Computed values

Task: estimate the RPBE on r2SCAN geometries result for Cu impurity in tantalum disilicide (P6_222) (chemical-potential range limited by precipitation of the pure elements or by vacancies forming spontaneously, without other compounds as competing phases) (remark: the same calculation in r2SCAN missed its lab check; this route is in doubt).
Answer: activation energy for Ta-vacancy-mediated diffusion at equilibrium under Ta-rich conditions, referenced to the most stable site 10.95 eV and activation energy for Ta-vacancy-mediated diffusion at equilibrium under Si-rich conditions, referenced to the most stable site 7.62 eV